Q: What does r2SCAN+rVV10 give for the band of the bend of SiH bonded to three Si (4 modes per cell) beside the reacting site before the step SiH2Cl2(g) → SiH2Cl* + Cl* (at two bonded surface atoms (bare Ge and bare Ge)) on otherwise H-terminated Si(110) (cell area 1.3 nm²) (remark: not checked against measurements)?
A: The infrared intensity (per cell, field normal to the surface) is 1.8 km/mol.

Task: estimate the HSE06 on r2SCAN geometries result for an O atom (bonded to 3 In and 1 Ga; 3.33 Å from the defect) at interstitial H (charge +1; as a hydroxyl; nearest metals Ga at 2.5 Å, In at 2.7 Å, In at 2.8 Å, Ga at 3.1 Å and In at 3.1 Å) in amorphous In-Ga oxide (In:Ga = 2:1) (remark: such values missed their lab check; a learned potential made the glass; includes a lasting rearrangement of the glass).
Answer: quadrupole coupling C_Q of ¹⁷O 2.76 MHz

Q: What does ωB97M-V//ωB97X-D3(BJ) give for the gas-phase dissociation S(NHMe)(NEtMe)⁻ (in loosely held pieces) → S(NHMe)⁻ + NEtMe (remark: not checked against measurements; the ion is at best metastable)?
A: The dissociation energy at 0 K is 0.48 eV.

Task: estimate the r2SCAN meta-GGA result for an O atom (bonded to 2 In, 1 Ga and 1 Zn; 3.94 Å from the defect) at an O vacancy holding one H (charge -1; as H on metal; the missing O was bonded to 1 Ga and 2 Zn; nearest metals Zn at 1.4 Å, Ga at 1.8 Å, Zn at 2.0 Å, Zn at 3.4 Å and In at 3.6 Å) in amorphous In-Ga-Zn-O (In:Ga:Zn = 1:1:4) (remark: not checked against measurements; a learned potential made the glass; it may ionize in a larger cell; metals trap two of the electrons, and in HSE06 such forms are almost never as stable as charge +1; without the cell's charged background, about 0.2 eV higher per unit of positive charge; with the core hole its sign may differ).
Answer: initial-state O 1s binding-energy shift (relative to its element's mean in the defect-free film) 0.50 eV and initial-state O 1s binding-energy shift (relative to the same atom without the defect) -0.05 eV

Task: estimate the r2SCAN-D4/SMD//B3LYP-D4 result for hydrolytic Si–O bond cleavage in the aluminum silicate cluster Si(OH)$_{3}$-OAl(OH)$_{2}$(H$_{2}$O) with aqueous H$_{3}$O⁺ as the acid (3 additional explicit H₂O, etchant at 1 mol L⁻¹, associative reaction path) (remark: this method missed its lab check; the metal has fewer neighbors than in many solids, so may react far more easily than its film; the metal may hold too few waters; forms with a further bridge, which can be much lower, were left out).
Answer: Gibbs energy barrier at 25 °C (largest rise from the reactants or any minimum reached first) 65.2 kJ/mol and log10 of the Eyring rate per bond in s⁻¹ (25 °C, 1 mol/L of etchant) 1.4

Q: What does LAK on r2SCAN geometries give for an O atom (bonded to 2 Ga and 1 Zn; 2.59 Å from the defect) at interstitial H (charge -1; as H on metal; nearest metals Ga at 1.6 Å, Zn at 2.1 Å, Ga at 2.3 Å, Ga at 2.9 Å and Ga at 3.1 Å) in amorphous gallium zinc oxide with an atomic Ga:Zn ratio of 2:1 (remark: such values missed their lab check; a learned potential made the glass; usually not the lowest form at this charge; includes a lasting rearrangement of the glass)?
A: The quadrupole coupling C_Q of ¹⁷O is 3.12 MHz.

Task: estimate the HSE06 hybrid DFT result for Mg on Hf's site next to Sr on Hf's site in HfZrO4 in Pc (polar orthorhombic phase, Hf and Zr in alternate (001) planes, charge -1, spin 1/2, about C1 symmetry, nucleus: Hf with 7 O at 2.05 to 2.27 Å, 4.56 Å from the atom with the most spin) (remark: this charge is never the stable one; the isotropic part lacks core polarization).
Answer: principal ¹⁷⁷Hf hyperfine value (smallest in size) 0.43 MHz, principal ¹⁷⁷Hf hyperfine value (middle in size) 0.45 MHz and principal ¹⁷⁷Hf hyperfine value (largest in size) 1.04 MHz

Q: What does r2SCAN+rVV10 give for La/P-codoped Hf$_{0.5}$Zr$_{0.5}$O$_{2}$ in the antipolar Pbca phase, 3.12 cation% La and 3.12 cation% P (zero pressure, one Hf$_{15}$Zr$_{15}$LaPO$_{64}$ SQS)?
A: The effective coordination number of P is 3.9, the mean bond length of P is 1.559 Å, the effective coordination number of O is 3.2 and the mean bond length of O is 2.102 Å.

Task: estimate the optB88-vdW on rev-vdW-DF2 geometries result for an ordered monolayer of the carboxylic acid C12H22O2 (R-COOH → RCOO* + H*, R = undec-10-enyl, H* on a surface anion) on unpassivated (110) face of rutile-structured SnO$_{2}$ (areal density 4.66 nm⁻², 2-molecule supercell) (remark: not checked against measurements; sensitive to the slab's thickness; not every molecule is bonded to the surface; protons moved, so the layer isn't quite the equation's product).
Answer: reaction energy per molecule (from the uncoated surface and the gas, negative if favourable) -3.06 eV

Q: What does PBEsol on HSE06 geometries give for a complex of a H interstitial and Y-site Hf in cubic Y$_{2}$O$_{3}$ in Ia$\bar{3}$ (charge +1, spin 1/2, on the Y site with 6 O at a mean 2.28 Å, about C1 symmetry, nucleus: Y with 6 O at 2.26 to 2.33 Å and 1 H at 2.41 Å, 2.41 Å from the atom with the most spin) (remark: this charge is never the stable one)?
A: The net spin on the atom (in its Voronoi cell) is -0.002 electrons.

Q: What does r2SCAN meta-GGA give for InAs in F-43m (under a constant hydrostatic tension of 2 GPa, in tension along [111], other stresses relaxed, stress and strain counted from the hydrostatic state)?
A: The transverse strain (along [1-10], at 1% tensile strain) is -0.2 %, the transverse strain (along [1-10], at 2.5% tensile strain) is -0.4 %, the transverse strain (along [1-10], at 5% tensile strain) is -0.8 %, the transverse strain (along [1-10], at 7.5% tensile strain) is -1.1 %, the transverse strain (along [1-10], at 10% tensile strain) is -1.3 % and the transverse strain (along [1-10], at 12.5% tensile strain) is -1.4 %.

Q: What does rev-vdW-DF2 give for the reaction CH3CH(CH2)NC(CH2)NCH(CH3)CH3* → CH3CH(CH3)NC(CH2)NCH(CH2)CH2* + H* on Ni/Si-terminated NiSi(010) (axes b < a < c) (remark: this method missed its lab check; the surface itself rearranges)?
A: The activation barrier from the adsorbed reactant is 1.05 eV.

Task: estimate the r2SCAN meta-GGA result for Zn on Hf's site in HfSiO4 in I41/amd (net spin 1 μB at charge +1 and 0 μB at charge 0) (remark: the same atoms are lower as another defect; the spin is unsure; one charge would lose its carrier to a band; this method missed its lab check).
Answer: transition level above valence band (+1/0) -0.10 eV and transition level below conduction band (+1/0) 6.10 eV

Task: estimate the HISS result for a Si vacancy decorated with 2 H atoms near the interface of Si$_{2}$N$_{2}$O on Si(001) (d$_{int}$ = 3.5 Å (in Si, from interface #1)) (remark: one site in one model; not checked against measurements).
Answer: binding energy (positive if bound) relative to 2 free H atoms (charge -2 before and after) 6.53 eV

Task: estimate the PBEsol on r2SCAN geometries result for an extra Ni atom in amorphous SiO$_{2}$ with one OH group per six Si (charge state 0, averaged over cells) (remark: not checked against measurements; the glass is a bond-switching model; a lower path may be missing).
Answer: barrier to migrate 10 Å from its lowest site 1.85 eV

Task: estimate the r2SCAN+rVV10//rev-vdW-DF2 result for CCCC(C)O adsorbed on Al/Cu-terminated η2-CuAl(001) (axes b < c < a) (remark: the same calculation in rev-vdW-DF2 missed its lab check; the surface itself rearranges).
Answer: formation energy (against CH4(g), H2O(g) and H2(g)) 9.93 eV

Q: What does DD-r2SCAN give for Os on Al's site in alpha-Al2O3 in R-3c (in its lowest form at each charge) (remark: not checked against measurements)?
A: The relaxation volume (charge 0) is 7.7 Å³.

Q: What does transition-state theory on r2SCAN+rVV10 give for the etch step (*N)SiCl3 + HF(g) → *NH + SiCl3F(g) (HF breaking the last Si-N back bond; once the site has reacted with 2 HCl) on β-Si3N4(0001) with 6.0 Cl and 6.0 NH per nm² (1.50 nm² cell) (remark: this method missed its lab check on barriers; a higher saddle may lie on the way; includes the strain of a crowded layer)?
A: The log10 of the rate of crossing the barrier in s⁻¹ (from the gas at 1 Torr, per free site, 25 °C) is -5.2, the log10 of the rate of crossing the barrier in s⁻¹ (from the gas at 1 Torr, per free site, 250 °C) is -2.0, the log10 of the rate of crossing the barrier in s⁻¹ (from the gas at 1 Torr, per free site, 600 °C) is -0.3, the log10 of the rate constant of crossing the barrier in s⁻¹ (from the adsorbed state, 25 °C) is -0.1, the log10 of the rate constant of crossing the barrier in s⁻¹ (from the adsorbed state, 250 °C) is 5.0 and the log10 of the rate constant of crossing the barrier in s⁻¹ (from the adsorbed state, 600 °C) is 7.8.

Q: What does PBEsol on r2SCAN geometries give for B-site Zn in HfB$_{2}$ in P6/mmm (element-rich limits at μ$_{i}$ = μ$_{i}$(pure element) or where a vacancy formation energy reaches zero, other compounds neglected) (remark: not checked against measurements; may not be converged with the cell's size)?
A: The solution energy (Hf-rich, Zn from bulk Zn) is 1.51 eV and the solution energy (B-rich, Zn from bulk Zn) is 3.13 eV.

Q: What does r2SCAN meta-GGA give for a missing nitrogen atom with 2 added hydrogen atoms near the interface of Si$_{3}$N$_{4}$ with the polar faces of GaN (depth 6.0 Å in the GaN, N-polar (000$\bar{1}$) face against Si$_{3}$N$_{4}$, interface 2) (remark: one site in one model; not checked against measurements)?
A: The binding energy (positive if bound) relative to 2 free H atoms (charge +1 before and after) is 4.33 eV, the binding energy (positive if bound) relative to 2 free H atoms (charge 0 before and after) is 4.02 eV, the binding energy (positive if bound) relative to 2 free H atoms (charge -1 before and after) is 4.22 eV and the binding energy (positive if bound) relative to 2 free H atoms (Fermi level at the CBM of GaN) is 4.33 eV.

Task: estimate the r2SCAN+rVV10 result for a shorted capacitor of polar (Pca21) Hf0.5Zr0.5O2 (001) between W(110) electrodes (8 cation planes thick, ordered alloy, bcc W strained to fit the film, abrupt single-domain model, polarization counted from cubic fluorite, polarized from bottom to top, with one added H atom between cation planes 4 and 5 from the bottom, one per 79 Å², neutral cell, planes counted from the interface that the polarization points away from) (remark: not checked against measurements).
Answer: defect-induced band shift relative to the Fermi level in cation plane 1 -0.08 eV, defect-induced band shift relative to the Fermi level in cation plane 2 -0.23 eV, defect-induced band shift relative to the Fermi level in cation plane 3 -0.35 eV, defect-induced band shift relative to the Fermi level in cation plane 4 -0.47 eV, defect-induced band shift relative to the Fermi level in cation plane 5 -0.40 eV and defect-induced band shift relative to the Fermi level in cation plane 6 -0.29 eV

Q: What does HSE06 on r2SCAN geometries give for an O atom (bonded to 1 In and 2 Ga; 3.88 Å from the defect) at an O vacancy (charge +2; the missing O was bonded to 3 Ga; nearest metals Ga at 1.8 Å, Ga at 2.0 Å, Ga at 2.3 Å, Ga at 2.5 Å and Ga at 3.2 Å) in amorphous In-Ga oxide (In:Ga = 1:5) (remark: such values missed their lab check; a learned potential made the glass; includes a lasting rearrangement of the glass)?
A: The quadrupole coupling C_Q of ¹⁷O is 4.56 MHz.

Q: What does harmonic transition-state theory on optB88-vdW//rev-vdW-DF2 give for the reaction Al(N(CH3)2)3Cl* → Al(N(CH3)2)3* + Cl* on Al/Ru-terminated RuAl(110) (remark: the same calculation in rev-vdW-DF2 missed its lab check on barriers)?
A: The log10 of the forward rate constant in s⁻¹ (200 °C) is 8.1, the log10 of the forward rate constant in s⁻¹ (300 °C) is 9.0, the log10 of the forward rate constant in s⁻¹ (400 °C) is 9.7 and the log10 of the backward rate constant in s⁻¹ (300 °C, per site at unit coverages) is 6.4.

Q: What does r2SCAN meta-GGA give for a freestanding (110) thin film (t = 3.11 nm) of Al$_{2}$Cu in I4/mcm (29 atomic layers, Al termination on both faces, as-cut d$_{12}$ = 1.35 Å to the subsurface Al layer, ordered F overlayer on the top face, coverage 4.9 atoms nm⁻², T = 300 K, I ∥ [001], atomic-sphere projection)?
A: The share of the ballistic conductance (on the adsorbed F) is 0.4 %, the share of the ballistic conductance (layer 1 from the top, Al) is 2.0 %, the share of the ballistic conductance (layer 2 from the top, Al) is 1.2 %, the share of the ballistic conductance (layer 3 from the top, Cu) is 6.2 %, the share of the ballistic conductance (layer 4 from the top, Al) is 1.2 % and the share of the ballistic conductance (layer 5 from the top, Al) is 2.8 %.

Q: What does DFT (PBEsol) give for the band of the symmetric Mo-N stretch of N bonded to three Ga and Mo (mixed with the Ga-N stretch of N bonded to three Ga and Mo; one mode per cell) at the reacting site after the step MoO2Cl2 → MoO2Cl* + Cl* on clean GaN(10$\bar{1}$0) slab (cell area 1.0 nm²) (remark: not checked against measurements; the product may have lower forms)?
A: The infrared intensity (per cell, field normal to the surface) is 24 km/mol.

Task: estimate the ωB97X-D3(BJ) result for the gas-phase abstraction from the antimony complex Sb(N(CH$_{3}$)$_{2}$)3 by NH$_{2}$, yielding Sb(CH$_{3}$NCH$_{2}$)(N(CH$_{3}$)$_{2}$)2 and NH$_{3}$.
Answer: activation entropy at 298 K and 1 bar (from separated reactants, doublet path) -134.7 J/(mol K) and zero-point contribution to the activation enthalpy (from separated reactants, doublet path) -0.5 kJ/mol

Q: What does r2SCAN meta-GGA give for Cl_O-doped MgZnO$_{2}$ (Pmc21) at 6.25% site fraction, 2.6×10²¹ Cl/cm³ (ordered alloy, periodic array of neutral dopants, site beside 2 Mg and 2 Zn, at the undoped r2SCAN lattice, site symmetry m, no spin-orbit coupling) (remark: the same calculation in HSE06 missed its lab check; another form is close in energy, and other methods may prefer it)?
A: The Fermi level above the valence band edge is 4.344 eV, the rise of the absorption edge is 1.712 eV, the optical effective mass of the electrons is 0.603 m_e and the unscreened plasma energy is 2.46 eV.

Q: What does PBEsol on HSE06 geometries give for Zr-site In in monoclinic ZrO$_{2}$ in P2$_{1}$/c (charge 0, spin 1/2, about C1 symmetry, nucleus: O with 2 Zr at 2.09 to 2.13 Å and 1 O at 2.33 Å, with the most spin) (remark: a lower, rearranged state exists)?
A: The isotropic ¹⁷O hyperfine coupling a is -25.8 MHz, the axial ¹⁷O hyperfine coupling b (A∥ = a + 2b) is -74.6 MHz, the quadrupole coupling eQVzz/h of ¹⁷O is -8.66 MHz and the net spin on the atom (in its Voronoi cell) is 0.495 electrons.

Task: estimate the r2SCAN+rVV10 result for the ligand transfer F* + Sn(CH3)4 → CH3* + SnF(CH3)3, which hands CH3 to a top Hf atom (originally bonded to 6 F) on HfF4(100) (1.52 nm² cell).
Answer: Bader charge of the reacting Hf atom at the transition state 2.82 e, Bader charge of the reacting F atom at the transition state -0.74 e, Bader charge of the reacting Sn atom at the transition state 1.67 e and Bader charge of the reacting C atom at the transition state -0.44 e

Task: estimate the LAK on r2SCAN geometries result for an O atom (bonded to 1 Ga and 2 Zn at 1.88 to 1.95 Å) in amorphous gallium zinc oxide with an atomic Ga:Zn ratio of 1:5 (undefected host, quenched structure no. 5) (remark: such values missed their lab check; a learned potential made the glass).
Answer: quadrupole coupling C_Q of ¹⁷O 4.34 MHz

Task: estimate the RPBE//rev-vdW-DF2 result for the reaction SiH2Cl2* → SiH2Cl* + Cl* on Si-terminated PtSi(011) (axes b < a < c) precovered with 6.3 Cl per nm² (surface cell area 1.58 nm²) (remark: the surface itself rearranges; the barrier may be too high, as the path starts above the reactants' lowest state; the layer rearranges into a higher form than its reference, and a lower one may exist; the reactant is unbound in this method, so this means little).
Answer: activation barrier from the adsorbed reactant 3.28 eV

Q: What does ωB97M-V with measured sublimation enthalpies give for the reaction MoO2I2(g) + 2 N2H4(g) → Mo(s) + 2 H2(g) + I2(g) + 2 N2(g) + 2 H2O(g) (remark: this method missed its lab check)?
A: The reaction enthalpy at 298 K is -2.56 eV.